{"formula": "loss of one H atom from adsorbed CH3CHO to the Cu(111) surface, leaving CH3CO* and H*", "xc": "RPBE//rev-vdW-DF2", "E_a,app (from the gas-phase reactant) [eV]": 1.26}
{"formula": "SiH2SiH2* → 2 SiH2* on Si-terminated TaSi2(10-12)", "xc": "optB88-vdW//rev-vdW-DF2", "remark": "not checked against measurements; an adsorbate has partly split", "Δ_rE for separately adsorbed species [eV]": -0.05}
{"formula": "7 at.% F-doped silica glass (SiOF) modeled as Si36F8O68", "case": "reaction Si-O + HF → Si-F + H-O of one molecule with one Si-O bond, single typical site: bond length 1.63 Å, Si under attack with 4 O neighbors, departing O with 2 Si neighbors and a bond angle of 130°", "xc": "r2SCAN on r2SCAN+rVV10 geometries", "remark": "the same calculation in r2SCAN+rVV10 missed its lab check on reaction energies; the glass is a bond-switching model", "energy of reaction from the separated gas molecule and glass, negative when energetically favored [eV]": -0.05}
{"formula": "amorphous Ta2O5 film surface with an areal OH density of 4.7/nm²", "case": "H2 adsorbed on a full inhibitor layer of bis(dimethylamino)dimethylsilane (bound by SiMe2(NMe2)2 + H* → SiC4H12N* + C2H7N; 3.1 per nm²), surface cell area 1.27 nm², p = 10 Pa", "xc": "transition-state theory on ωB97M-V//r2SCAN+rVV10", "remark": "r2SCAN+rVV10 missed its lab check on layers' densities and losses; one patch of a glass that a learned potential made; the slab has a lower form", "log10 θ_eq of the intact molecule at 250 °C, neglecting reactions": -6.6}
{"formula": "reaction 2 MoOCl4(g) + 7/6 Si3H8(g) → MoSi2(s) + MoO2Cl2(g) + 3/2 SiCl4(g) + 14/3 H2(g)", "xc": "RPBE//rev-vdW-DF2", "remark": "this method missed its lab check, putting depositions too far uphill", "electronic contribution to the reaction energy [eV]": -5.14, "reaction free energy ΔG(T = 200 °C, p_i = 1 bar for each gas) [eV]": -7.11, "reaction free energy ΔG(T = 300 °C, p_i = 1 bar for each gas) [eV]": -7.47, "reaction free energy ΔG(T = 400 °C, p_i = 1 bar for each gas) [eV]": -7.84}
{"formula": "2H-aluminium nitride", "case": "O(N)–V(N) complex, charge -1, spin 1/2, about Cs symmetry, nucleus: Al with 3 N at 1.91 to 1.95 Å, 2.65 Å from the atom with the most spin, mean of 2 alike", "xc": "PBEsol on HSE06 geometries", "aluminum-27 nuclear quadrupole coupling eQV_zz/h [MHz]": 5.35, "atomic spin population (Voronoi partitioning) [electrons]": 0.185}
{"formula": "methylated amorphous SiO2 with 2.8 Si-CH3/nm² and 1.4 OH/nm² (model of SiOCH)", "case": "octylphosphonic acid adsorbed, cell footprint 2.90 nm²", "xc": "transition-state theory on optB88-vdW//r2SCAN+rVV10", "remark": "not checked against measurements; one patch of a glass that a learned potential made; the slab may have a lower form", "Arrhenius E_a for molecular desorption at 250 °C [eV]": 1.65, "log10 of the rate constant for non-dissociative desorption in s⁻¹ at 150 °C": 1.2, "log10 of the rate constant for non-dissociative desorption in s⁻¹ at 250 °C": 5.0, "log10 of the rate constant for non-dissociative desorption in s⁻¹ at 350 °C": 7.5, "log10 of the rate constant for non-dissociative desorption in s⁻¹ at 450 °C": 9.3}
{"formula": "(001)-oriented silicon (2×1 surface, bare apart from the active site)", "case": "band of the symmetric Si-H stretch of SiH2 bonded to two Si (one mode per cell) at the reacting site before the step SiH2* → Si* + H2(g) (bridging the two atoms of one dimer (Si and Si)), cell covering 2.4 square nanometres", "xc": "rev-vdW-DF2", "avg. bond length (stretching bonds) [Å]": 1.495}